| Compound | Space group | Theory | Remark | Highest zone-center phonon frequency [cm-1] |
|---|---|---|---|---|
| InAlSn2 | P4/mmm | DFT-PBEsol | without LO-TO splitting | 192 |